Q: What does SCAN+rVV10 give for Mg₂Pb₃Se₃Te₂ in Imm2?
A: The photon energy at which the absorption coefficient reaches 10 μm⁻¹ is 1.714 eV, the spectral reflectance at 589 nm is 52.80 %, the index of refraction n for 589 nm light is 5.811, the extinction coefficient κ (λ = 589 nm) is 1.689, the index of refraction n for 193 nm light is 1.578 and the extinction coefficient κ (λ = 193 nm) is 1.689.